Compound & Case & Method & Remark & Segregation energy from the sixth atomic layer to the third atomic layer (negative if favourable) [eV] \\
\hline
clean AlN(10-10) & neutral As atom on N's site, 1.23 nm² cell & ωB97M-V//r²SCAN+rVV10 & r2SCAN+rVV10 missed its lab check; includes a rearrangement of the surface & -0.54 \\